Simulation summary

formula & space group & case & theory & net spin on all the Cr atoms [electrons] & net spin on all the Hf atoms [electrons] & net spin on all the O atoms [electrons] & net spin on all the Zr atoms [electrons] \\
\hline
ordered Hf0.5Zr0.5O2 & Pc, No. 7 & Cr-on-Hf substitution, polar orthorhombic phase, Hf and Zr on alternating (001) planes, -2 charge state, spin S = 2, ≈C1 symmetry & DD-PBE0 on HSE06 geometries & 3.71 & 0.02 & 0.23 & 0.04 \\